DFT results

When perovskite SrTiO3 ((110) film at +2% biaxial strain, space group Cc, pseudocubic axes a ≤ b) is calculated with PBEsol on r²SCAN+rVV10 geometries (remark: not checked against measurements), the average a-axis dynamical effective charge of oxygen is -3.11 e, the bb component of the Born effective charge tensor averaged over O sites is -3.11 e and the mean cc component of the Born effective charge tensor of O is -2.96 e.
When the gas-phase dissociative ionization e⁻ + GaH2(NEt2) → GaH(NEt2) + H⁺ + 2 e⁻ is calculated with B2GP-PLYP-D3(BJ)//ωB97X-D3(BJ) (remark: not checked against measurements), the thermochemical threshold Eth(0 K) is 16.98 eV.
We ran r²SCAN+rVV10 on SiMe3Cl adsorbed on bare α-Al2O3(0001) (associative (non-dissociative) adsorption at 0.73 nm⁻²) (remark: at best metastable, as a reacted form is lower in r2SCAN+rVV10) and found that its surface deformation energy is 0.26 eV, its deformation energy of the adsorbate is 0.09 eV, its interaction energy of the deformed adsorbate and surface is -1.48 eV and its change in nonlocal dispersion energy on adsorption is -0.35 eV.
When the dissociation of gaseous (AlH3)2 into its monomers is calculated with CCSD(T)//ωB97X-D3(BJ) (remark: not checked against measurements), the bond strength (BDE, 0 K) is 1.45 eV.
We ran HSE on the Cu–H complex (Cu_Zn–H_i) in wurtzite zinc monoxide (charge +1, spin 1/2, about Cs symmetry, nucleus: Zn with 4 O at 1.96 to 2.02 Å, 3.04 Å from the atom with the most spin, mean of 2 alike) (remark: the isotropic part lacks core polarization) and found that its ⁶⁷Zn principal hyperfine coupling constant (smallest in magnitude) is -1.94 MHz, its ⁶⁷Zn HFC tensor eigenvalue of intermediate magnitude is -2.10 MHz and its zinc-67 hyperfine interaction along the principal axis of strongest coupling is -2.67 MHz.
We ran r²SCAN on r²SCAN+rVV10 geometries on one CH4 molecule in a-Si4O5N2 (at the minimum-energy site of one simulation cell, centre 3.24 Å from the closest atom of the guest-free glass, closest contact H···O = 2.46 Å) (remark: not checked against measurements; a learned potential made the glass) and found that its energy of solution from the gas phase (negative if energetically favourable) is -0.02 eV.
When the reaction [C2H3O2]* + MoF6 → F* + [C2H3O2]MoF5* at a full inhibitor layer of acetic acid (bound by AcOH → C2H3O2* + ½ H2; 7.4 per nm²) on clean W(110) (1.48 nm² slab cell, gas phase at 10 Pa) is calculated with transition-state theory on r²SCAN+rVV10 (remark: not checked against measurements; each molecule is taken to wait as the bound ion; the adsorbed precursor is ionized, so this holds only at about one per cell; with estimated vibrations), the log10 of the site-normalised net rate (s⁻¹) at 250 °C, parallel reactions not considered is -18.7, the log10 of the site-normalised net rate (s⁻¹) at 400 °C, parallel reactions not considered is -12.0 and the log10 of the site-normalised net rate (s⁻¹) at 550 °C, parallel reactions not considered is -9.2.
When a C atom (bonded to 3 H and N; one of 8 alike) of intact adsorbed Sn(NMe2)4 on Mo(110) with half a monolayer of O adsorbed at three-fold hollows in a (2×1) pattern (surface coverage 0.89 nm⁻²) is calculated with r²SCAN ΔSCF on r²SCAN+rVV10 geometries (remark: not checked against measurements), the initial-state contribution to the C 1s core-level shift relative to C bonded to 3 H and N in gas-phase Sn(NMe2)4, after adding the work function of the adsorbate-free surface is 1.13 eV.
We ran r²SCAN-D4//ωB97X-D3(BJ) on the gas-phase dissociative electron attachment e⁻ + AlMePh → AlPh + CH3⁻ (remark: not checked against measurements) and found that its thermochemical threshold Eth(0 K) is 2.15 eV.
We ran LAK on r²SCAN geometries on an O atom (bonded to 1 In, 1 Ga and 2 Zn; 2.68 Å from the defect) at an O vacancy holding two H (charge +2; as one H on metal and a hydroxyl; the missing O was bonded to 1 In, 1 Ga and 2 Zn; nearest metals Zn at 1.7 Å, Ga at 2.0 Å, Zn at 2.1 Å, In at 3.0 Å and Ga at 3.4 Å) in amorphous oxide with a metal composition of In:Ga:Zn = 3:1:2 (remark: such values missed their lab check; a learned potential made the glass; includes a lasting rearrangement of the glass) and found that its C_Q(¹⁷O) is 2.49 MHz.
When a Si atom (bonded to 1 H at 1.53 Å, 1 O at 1.70 Å and 3 Si at 2.43 to 2.53 Å; bonded to the added H; 0.2 Å into the Si from the Si/SiO2 interface at the channel's upper face) at interstitial H (charge -1; 0.9 Å into the amorphous SiO2 from the Si/SiO2 interface at the channel's upper face) in a stack of Si(001)/SiO2/HfO2 stack is calculated with PBEsol ΔSCF on HSE06 geometries (remark: atoms' shifts narrowly missed their lab check; one small model of the interface; the frozen core made Si's shifts 12% too large in test molecules), the Si 2p binding energy shift with respect to the same atom without the defect is -0.67 eV, the Si 2p initial-state shift referenced to the same atom without the defect is -0.75 eV and the final-state relaxation contribution to the Si 2p BE shift vs. the same atom with no defect is 0.08 eV.
When the unimolecular decomposition of HOCH2CH2OH(g) to HOCHCH2OH(g) and H(g) (parent molecule: ethylene glycol) is calculated with r²SCAN-D4//ωB97X-D3(BJ) (remark: not checked against measurements), the bond strength (BDE, 0 K) is 3.74 eV.
We ran CCSD(T)//ωB97X-D3(BJ) on the gas-phase dissociative ionization e⁻ + GeOF2 → GeF2⁺ + O + 2 e⁻ (remark: not checked against measurements) and found that its thermochemical threshold Eth(0 K) is 14.62 eV.
We ran r²SCAN+rVV10 on rescaled r²SCAN geometries on sulfur trapped by the copper vacancy in tetragonal copper dialuminide (I4/mcm, tetragonal) (remark: not checked against measurements) and found that its base-10 logarithm of the number of vacancies per host atom needed to bind half of the sulfur atoms at 100 °C is -9.4, its base-10 logarithm of the number of vacancies per host atom needed to bind half of the sulfur atoms at 400 °C is -6.0 and its base-10 logarithm of the number of vacancies per host atom needed to bind half of the sulfur atoms at 800 °C is -4.4.
When an O atom (bonded to 2 In and 2 Zn at 2.01 to 2.31 Å) in amorphous In-Zn-O with In:Zn = 1:1 (quenched, defect-free, sample ID 3) is calculated with LAK on r²SCAN geometries (remark: such values missed their lab check; a learned potential made the glass), the C_Q(¹⁷O) is -1.65 MHz.
We ran harmonic transition-state theory on optB88-vdW//rev-vdW-DF2 on the bond scission of adsorbed CNC(CH3)NC that gives CNC(CH2)NC* and H* on ruthenium (0001) (remark: the same calculation in rev-vdW-DF2 missed its lab check on barriers) and found that its log10 of the forward rate constant in s⁻¹ at 200 °C is 1.9, its log10 of the forward rate constant in s⁻¹ at 300 °C is 3.6, its log10 of the forward rate constant in s⁻¹ at 400 °C is 4.8 and its log10 kb (s⁻¹ per site, unit coverages) at 300 °C is 6.4.